| crystal | symmetry | system | functional | remark | result |
|---|---|---|---|---|---|
| Pd1 Ru1 V6 | No. 200 | - | DFT-HSE06 | - | mean density of states in a window of roughly ±0.4 eV centred on E$_{F}$ 0.580 states/eV per atom |
| WMoSe2Te2 | Pmm2 | neutral Se-on-Te antisite (next to 3 W), 24-atom cell | r²SCAN+rVV10 | - | calculated widest gap in the density of states around E$_{F}$ 0.873 eV; calculated E$_{gap}$ (HOMO-LUMO) 0.873 eV |
| C2 Hf3 N2 Zr1 | No. 160 | B incorporated on the C sublattice (B$_{C}$) (next to 3 Hf and 3 Zr), 1 in 8 | DFT-r2SCAN | - | energy of substitution 1.03 eV |
| ZrSn3S8 | P3m1 | - | r²SCAN+D3(BJ) | - | ΔE$_{f}$ -0.92 eV atom⁻¹ |
| Sc5CN4 | I4/m | (001) surface, 9.0 Å film | DFT-r2SCAN | - | E$_{vac}$ − E$_{F}$ 4.18 eV |
| Al1 Sc2 Zn3 | No. 194 | neutral Zn vacancy (V$_{Zn}$), 36-atom cell, from the pure elements | DFT-HSE06 | doubtful: it includes the strain energy of another functional's geometry | ΔE$_{f}$ 1.54 eV |
| Mn2AgAl3 | P4/mmm | (110) surface, 7.8 Å film | DFT-r2SCAN | - | mean nearest-neighbour distance 2.673 angstrom; separation of the film's two opposite outermost atomic planes 6.282 angstrom; closest atom–atom distance 2.622 angstrom |
| As3 Br1 Hg2 (110) | No. 15 | 12.1 Å film | TASK | - | electron affinity (EA) 4.16 eV |